At the r2SCAN+U level, the (20-1) facet of GaMoO3 (C2/c) shows a surface formation energy of 1.4 J/m².
At the r²SCAN level, the (211) facet of ThCu4Al8 (I4/mmm) shows a surface formation energy of 1.3 J/m².